First-principles data

MnIn14GeTe8Se16 [P1] was studied in r²SCAN+rVV10, where its rigidity modulus equals 12 GPa and its Young's modulus equals 29 GPa.

Within HSE, Na3LiS2O8 [P-1, No. 2] is found to have a theoretical direct gap Eg^dir of 7.48 eV.

Within r²SCAN+rVV10, the (1 1 0) surface plane of SiTe2 [Ibam, No. 72] is found to have an ionization potential (IP) of 5.18 eV.

Within r²SCAN, the (0 1 0) surface plane of BeCo2FeSi2 [Cmmm, No. 65] is found to have a surface energy of 2.07 J m-2.